DFT results

Task: estimate the vdW-DF2 result for Zr₂TaS₅Te (Cm, No. 8) (-1% biaxial strain in the (001) plane).
Answer: computed electronic band gap 0.00 eV

Q: What does HSE06+D3 give for InAl₃S₄ (P6₃mc, No. 186) (+3% biaxial strain in the (0001) plane, other dimensions held)?
A: The computed electronic band gap is 2.13 eV.